Computed values

InGaZnO$_{4}$ (#160), +1.5% uniaxial strain along [1-100], other dimensions held / DFT-PBEsol (remark: doubtful) / static dielectric constant: 12
K3Sc3SeS2Te3 (Cm) / DFT-PBEsol (remark: doubtful) / static dielectric constant: 16
ScAgSe$_{2}$ (#156) / DFT-PBEsol / static dielectric constant: 20
Al$_{2}$Se$_{2}$Te (#109), -4.5% uniaxial strain along [100] / DFT-r2SCAN / static dielectric constant: 8
LiGaSiSe$_{4}$ (#82) / DFT-PBEsol / static dielectric constant: 9
CaF$_{2}$ (#189) / DFT-PBEsol / static dielectric constant: 14 [expt.: CaF2 (fluorite, Fm-3m): static permittivity = 6.8 (298 K, colourless)]
Cs$_{2}$PbBr$_{4}$ (#12), +1% biaxial strain in the (010) plane / DFT-PBEsol / static dielectric constant: 12
FrAu$_{2}$CuSe$_{2}$ (#12), -2% uniaxial strain along [010] / DFT-PBEsol / static dielectric constant: 9
RbIrS$_{2}$ (#166) / DFT-r2SCAN / static dielectric constant: 10
Cu$_{2}$SiS$_{2}$Te (#44), at 8 GPa / DFT-PBEsol (remark: doubtful) / static dielectric constant: 12
MgIn2Se3S (P1) / DFT-r2SCAN / static dielectric constant: 9
CuBOSe (#9), at 3 GPa / DFT-PBEsol / static dielectric constant: 14